With rev-vdW-DF2, we obtain for AlH₂F adsorbed on the Rh(111) surface (remark: a bond is so stretched that an adsorbate may be little more than its pieces) a shortest bond from adsorbate Al to surface Rh of 2.44 Å, a shortest bond from adsorbate H to surface Rh of 1.61 Å and a Al-F bond length within the adsorbate of 1.66 Å.
With rev-vdW-DF2, we obtain for Al(CH₃)₃(ads) on RhAl(110) with Al/Rh termination a shortest bond from adsorbate Al to surface Rh of 2.60 Å, a shortest bond from adsorbate Al to surface Al of 2.99 Å, a shortest bond from adsorbate C to surface Rh of 2.22 Å and a longest Al-C bond length within the adsorbate of 2.45 Å.